Computed values

Stillinger-Weber (force field) gives Cd5Hg3S7Te (Cm) a modulus of rigidity (Hill average) of 31.21 GPa, a modulus of elasticity (Hill average) of 79.92 GPa, a Poisson's ratio (Voigt–Reuss–Hill average) of 0.281, an aggregate compressional wave velocity VP of 4.107 km s⁻¹, a polycrystalline shear wave velocity of 2.268 km s⁻¹ and a ΘD (elastic) of 254.2 K.